Ta3RuN (Cmcm, No. 63), 99Ru Mössbauer spectrum
functional: r²SCAN
Ru isomer shift relative to Ru metal: 0.11 mm/s
quadrupole coupling eQV_zz at the Ru site: -0.71 mm/s
principal EFG component Vzz at the Ru site: -9.20 ×10²¹ V/m²
EFG asymmetry parameter η at the Ru site: 0.81

Ru2AgZn9 (P4/mmm, No. 123), 99Ru Mössbauer spectrum
functional: r²SCAN
Ru isomer shift relative to Ru metal: -0.69 mm/s
quadrupole coupling eQV_zz at the Ru site: -0.02 mm/s
principal EFG component Vzz at the Ru site: -0.29 ×10²¹ V/m²
EFG asymmetry parameter η at the Ru site: 0.00

Sc2Mn3Ru (C2/m), 99Ru Mössbauer spectrum
functional: r²SCAN
Ru isomer shift relative to Ru metal: 0.08 mm/s
quadrupole coupling eQV_zz at the Ru site: -0.45 mm/s
principal EFG component Vzz at the Ru site: -5.86 ×10²¹ V/m²
EFG asymmetry parameter η at the Ru site: 0.79

TiRuIr2 (P4/mmm, No. 123), 99Ru Mössbauer spectrum
functional: r²SCAN
Ru isomer shift relative to Ru metal: -0.08 mm/s
quadrupole coupling eQV_zz at the Ru site: 0.08 mm/s
principal EFG component Vzz at the Ru site: 1.09 ×10²¹ V/m²
EFG asymmetry parameter η at the Ru site: 0.00

MnRuSi2 (P4/mmm, No. 123), 99Ru Mössbauer spectrum
functional: r²SCAN
Ru isomer shift relative to Ru metal: -0.40 mm/s
quadrupole coupling eQV_zz at the Ru site: 0.04 mm/s
principal EFG component Vzz at the Ru site: 0.54 ×10²¹ V/m²
EFG asymmetry parameter η at the Ru site: 0.00

Ba3BiRu2O9 (C2/c, No. 15), 99Ru Mössbauer spectrum
functional: r²SCAN
Ru isomer shift relative to Ru metal: -0.12 mm/s
quadrupole coupling eQV_zz at the Ru site: -0.75 mm/s
principal EFG component Vzz at the Ru site: -9.69 ×10²¹ V/m²
EFG asymmetry parameter η at the Ru site: 0.11

Mn2FeRu (F-43m, No. 216), 99Ru Mössbauer spectrum
functional: r²SCAN
Ru isomer shift relative to Ru metal: -0.06 mm/s
quadrupole coupling eQV_zz at the Ru site: 0.27 mm/s
principal EFG component Vzz at the Ru site: 3.52 ×10²¹ V/m²
EFG asymmetry parameter η at the Ru site: 0.00

TiMnRu2 (P4/mmm, No. 123), 99Ru Mössbauer spectrum
functional: r²SCAN
Ru isomer shift relative to Ru metal: -0.05 mm/s
quadrupole coupling eQV_zz at the Ru site: -0.21 mm/s
principal EFG component Vzz at the Ru site: -2.77 ×10²¹ V/m²
EFG asymmetry parameter η at the Ru site: 0.28

BaFeRuO6 (P312, No. 149), 99Ru Mössbauer spectrum
functional: r²SCAN
Ru isomer shift relative to Ru metal: 0.39 mm/s
quadrupole coupling eQV_zz at the Ru site: -1.09 mm/s
principal EFG component Vzz at the Ru site: -14.1 ×10²¹ V/m²
EFG asymmetry parameter η at the Ru site: 0.00

Y2RuRh (P4/mmm, No. 123), 99Ru Mössbauer spectrum
functional: r²SCAN
Ru isomer shift relative to Ru metal: -0.18 mm/s
quadrupole coupling eQV_zz at the Ru site: 0.15 mm/s
principal EFG component Vzz at the Ru site: 1.97 ×10²¹ V/m²
EFG asymmetry parameter η at the Ru site: 0.00

Ti4Ru (R-3m, No. 166), 99Ru Mössbauer spectrum
functional: r²SCAN
Ru isomer shift relative to Ru metal: 0.18 mm/s
quadrupole coupling eQV_zz at the Ru site: 0.18 mm/s
principal EFG component Vzz at the Ru site: 2.33 ×10²¹ V/m²
EFG asymmetry parameter η at the Ru site: 0.00

CaLaRu2Ge2 (P4mm, No. 99), 99Ru Mössbauer spectrum
functional: r²SCAN
Ru isomer shift relative to Ru metal: -0.43 mm/s
quadrupole coupling eQV_zz at the Ru site: 0.42 mm/s
principal EFG component Vzz at the Ru site: 5.39 ×10²¹ V/m²
EFG asymmetry parameter η at the Ru site: 0.50